Calculated properties

Q: What does DFT (r2SCAN) give for La3RhPt (P21/m)?
A: The average Bader charge of La is 1.20 e, the average Bader charge of Rh is -1.64 e and the average Bader charge of Pt is -1.97 e.

Q: What does DFT (r2SCAN) give for monoclinic K$_2$AgF$_4$?
A: The nearest-neighbour Ag–F distance is 2.09 angstrom and the nearest-neighbour K–F distance is 2.61 angstrom.

Q: What does DFT (r2SCAN) give for Ti6PtGa (Pm-3)?
A: The ΔE$_f$ is -0.51 eV per atom.

Task: estimate the DFT (r2SCAN) result for tetragonal HfTi$_4$Zn (P4/mmm).
Answer: ε$_1$ at 633 nm -4.9 and imaginary part of the dielectric constant at a wavelength of 633 nm 20

Task: estimate the DFT (r2SCAN) result for monoclinic Sr$_3$RhAg (P2$_1$/c).
Answer: ΔE$_f$ -0.21 eV per atom

Task: estimate the DFT (r2SCAN) result for hexagonal Ti$_5$P$_3$O (P6$_3$/mcm).
Answer: nearest-neighbour Ti–O distance 2.17 angstrom and nearest-neighbour Ti–P distance 2.50 angstrom

Task: estimate the r²SCAN shifted to the HSE06 gap result for scheelite RbRuO$_4$.
Answer: calculated absorption onset relative to the band gap 0.14 eV, direct-transition absorption onset at α = 10 × 10⁴ cm⁻¹ 1.77 eV, direct absorption coefficient at 589 nm 1.7 per μm and ideal solar cell efficiency for a 0.5 μm thick absorber with direct absorption only 8.4 %

Task: estimate the DFT (r2SCAN) result for tetragonal Y$_2$RuIn$_8$ (P4/mmm).
Answer: ε$_2$ at 0.5 eV excluding the intraband (Drude) term 46, ε$_2$ at 0.75 eV excluding the intraband (Drude) term 46, ε$_2$ at 1 eV excluding the intraband (Drude) term 41, ε$_2$ at 1.25 eV excluding the intraband (Drude) term 35, ε$_2$ at 1.5 eV excluding the intraband (Drude) term 35 and ε$_2$ at 2 eV excluding the intraband (Drude) term 28

Q: What does DFT (r2SCAN) give for orthorhombic SrCaRh (Cmce)?
A: The free-carrier plasma frequency is 2.15 eV, the √⟨v_F²⟩ is 3.73 ×10⁵ m/s, the figure of merit ρ$_{0λ}$ is 43.6 ×10⁻¹⁶ Ω m², the minimum unscreened plasma frequency is 1.96 eV, the highest plasma frequency ω$_p$ in any direction is 2.41 eV and the resistivity scaling figure of merit ρλ for the best axis is 37.5 ×10⁻¹⁶ Ω m².

Q: What does DFT (r2SCAN) give for monoclinic CuAgAl (P2$_1$/m)?
A: The abs. cross section per particle volume (small sphere in water, 400–700 nm) is 18 μm²/μm³ and the abs. cross section per particle volume (small sphere in water, 700–1350 nm) is 3.4 μm²/μm³.

Task: estimate the DFT (r2SCAN) result for hexagonal LaYGa$_6$ (P$\bar{6}$m2).
Answer: DOS at the Fermi level 0.29 per eV per atom

Q: What does DFT (r2SCAN) give for tetragonal Ca$_2$NbIr$_4$Ge$_3$ (P$\bar{4}$m2)?
A: The incompressibility is 147 GPa.

Task: estimate the DFT (r2SCAN) result for rhombohedral Ti$_2$S$_3$ (R$\bar{3}$c).
Answer: ΔE$_f$ -1.58 eV per atom

Q: What does DFT (r2SCAN) give for Hf3In5 (Cmmm)?
A: The R at λ = 450 nm is 55 %, the R at λ = 550 nm is 54 %, the R at λ = 633 nm is 54 % and the R at λ = 650 nm is 54 %.

Task: estimate the r²SCAN+U result for triclinic SnW$_3$(PO$_4$)$_6$ (P1).
Answer: Pugh ratio (K/G) 1.43, longitudinal elastic wave velocity (v$_l$) 5.02 km/s, shear sound velocity 3.02 km/s, mean sound velocity v$_m$ 3.34 km/s, Debye temperature θ$_D$ 413 K and κ$_L$,min 1.1 W m⁻¹ K⁻¹

Q: What does r²SCAN+rVV10 give for tetragonal Ag$_3$GeTe$_4$ (I$\bar{4}$2m) (remark: metallic, and in good metals electrons carry most of the heat)?
A: The Pugh ratio (K/G) is 5.07, the longitudinal elastic wave velocity (v$_l$) is 3.17 km/s, the shear sound velocity is 1.25 km/s, the mean sound velocity v$_m$ is 1.42 km/s, the Debye temperature θ$_D$ is 135 K and the κ$_L$,min is 0.32 W m⁻¹ K⁻¹.

Q: What does DFT (r2SCAN) give for CuAu5Al (Cmcm)?
A: The ε$_1$ at 633 nm is -11 and the imaginary part of the dielectric constant at a wavelength of 633 nm is 16.

Q: What does r²SCAN+rVV10 give for Fr2Al2Sb3 (C2/m)?
A: The 3p-projected local density of states at the Fermi level per eV per aluminum atom is 0.15, the 5s-projected local density of states at the Fermi level per eV per antimony atom is 0.034 and the 5p-projected local density of states at the Fermi level per eV per antimony atom is 0.24.

Task: estimate the hybrid DFT (HSE06) result for CsCl2F (P4/mmm).
Answer: calculated band-gap energy 4.10 eV

Q: What does r²SCAN+rVV10 give for monoclinic CsReH$_2$Br$_8$ (C2/m)?
A: The principal component of the electric field gradient at the cesium site is 5.80 ×10²¹ V/m², the Cs quadrupolar asymmetry parameter η$_Q$ is 0.81, the absolute value of eQV_zz/h at the cesium nucleus is 0.481 MHz, the highest Cs NQR frequency is 0.096 MHz, the principal component of the electric field gradient at the rhenium site is 8.44 ×10²¹ V/m² and the Re quadrupolar asymmetry parameter η$_Q$ is 0.98.

Task: estimate the DFT (r2SCAN) result for orthorhombic MgAl$_5$ (Amm2).
Answer: 3p-projected local density of states at the Fermi level per eV per aluminum atom 0.28

Task: estimate the DFT (r2SCAN) result for cubic TiFeRuIr (F$\bar{4}$3m).
Answer: ε$_2$ at 3 eV excluding the intraband (Drude) term 32 and ε$_2$ at 5 eV excluding the intraband (Drude) term 10

Q: What does DFT (r2SCAN) give for La2CuAlS5 (Cmc21)?
A: The electron density-of-states effective mass is 0.95 m₀, the effective conduction band density of states (300 K) is 2.3e+19 cm⁻³, the energy separation to the next conduction band is 0.33 eV, the hole effective mass m$_h$* is 1.0 m₀, the effective hole mass for density of states calculations is 1.4 m₀ and the N$_V$ (300 K) is 3.9e+19 cm⁻³.

Task: estimate the DFT (r2SCAN) result for monoclinic CdPuF$_5$ (C2/c).
Answer: magnetic moment per atom 0.71 μB per atom